HfZrO4 [Pc], Al on Hf's site next to Si on Hf's site, polar orthorhombic phase, Hf and Zr in alternate (001) planes, charge 0, spin 1/2, about C1 symmetry, nucleus: Al with 6 O at 1.83 to 2.08 Å, part of the defect, 1.83 Å from the atom with the most spin; DD-PBE0 on HSE06 geometries (remark: a lower, rearranged state exists); quadrupole coupling eQVzz/h of ²⁷Al: -7.72 MHz; net spin on the atom (in its Voronoi cell): -0.009 electrons
alpha-Al2O3 [R-3c], Zn on Al's site next to Zr on Al's site, charge -1, spin 1/2, about C1 symmetry, nucleus: Al with 6 O at 1.81 to 2.00 Å, 3.29 Å from the atom with the most spin; r²SCAN on HSE06 geometries; quadrupole coupling eQVzz/h of ²⁷Al: -4.03 MHz; net spin on the atom (in its Voronoi cell): 0.005 electrons
wurtzite AlN [P63mc], Be on Al's site next to a vacancy of N, charge +1, spin 1/2, about Cs symmetry, nucleus: Al with 4 N at 1.88 to 1.91 Å, 3.0 Å from the atom with the most spin, mean of 2 alike; HSE06 (remark: the sign means little, as η is near 1); quadrupole coupling eQVzz/h of ²⁷Al: -2.72 MHz; field-gradient asymmetry η: 0.91
m-HfO$_2$, Hf-site Al complexed with Hf-site Ta, charge +1, spin 1/2, about C1 symmetry, nucleus: Al with 6 O at 1.84 to 2.10 Å, part of the defect, 2.08 Å from the atom with the most spin; HSE06 (remark: a lower, rearranged state exists; the sign means little, as η is near 1); quadrupole coupling eQVzz/h of ²⁷Al: -6.17 MHz; field-gradient asymmetry η: 0.93